Crystal & Space group & System & measured & Functional & Calculated E$_g$ [eV] \\
\hline
rutile ZnF2 & P42/mnm & +1.6% uniaxial strain along [100], other dimensions held & unstrained ZnF2 (P42/mnm): band gap 7.0 eV & optB88-vdW & 3.6 \\
ordered Ge$_{0.5}$Si$_{0.5}$O$_2$ & I$\bar{4}$, tetragonal & - & - & PBE+U & 4.6 \\
Co4GaGe3 & Pmc21 & at 6 GPa & - & DFT (LDA) & 0.0 \\
β-Si3N4 & P63/m & +1% uniaxial strain along [0001], other dimensions held & unstrained Si3N4 (amorphous): band gap 5.0 eV (298 K) & PBE0@PBE & 6.2 \\
Al2NP & R3m & +0.8% uniaxial strain along [1-100] & - & DFT (r2SCAN) & 0.0 \\
tetragonal Ruddlesden-Popper Hf$_2$O$_7$Sr$_3$ & - & +2.4% uniaxial deformation along [110], cell otherwise fixed & - & DFT (PBE) & 3.5 \\
AlO$_2$Tl & Fd$\bar{3}$m, cubic & in the KAlO$_2$ lattice & - & HSE06@PBE & 3.5 \\
AsCd$_3$P & P$\bar{6}$m2, hexagonal & - & - & PW91 & 0.0 \\
sphalerite (SZn) & - & ε_[111] = -1%, uniaxial & unstrained SZn (cubic, F-43m): band gap 3.8 eV (single crystal) & WC & 2.0 \\
WMoO6 & P4cc & -2.4% biaxial strain in the (001) plane & - & HSE06@PBE & 2.6 \\
HfSnO4 & R-3m & at 10 GPa & - & HSE06@PBE & 4.3 \\
AlCo & Cm, monoclinic & - & AlCo (Pm-3m): band gap 0 eV (metallic, no gap) & DFT (PBEsol) & 0.0 \\
tetragonal BaO$_3$Ti & - & (001) plane strained biaxially by +0.75% & unstrained BaO3Ti (tetragonal, P4mm): band gap 3.3 eV & GW (G0W0 from PBEsol) & 3.4 \\
S$_2$W & - & 2D form, biaxial in-plane strain ε = +2% & - & hybrid DFT (HSE06) & 2.0 \\
BrRb & Pm$\bar{3}$m, cubic & strained +2.25% in shear between [001] and [110] & unstrained BrRb (rock salt, Fm-3m): band gap 7.2 eV (mostly low-temperature values) & DFT (PBE) & 3.8 \\
PbSi2N4 & P21/m & - & - & HSE06@PBE & 2.2 \\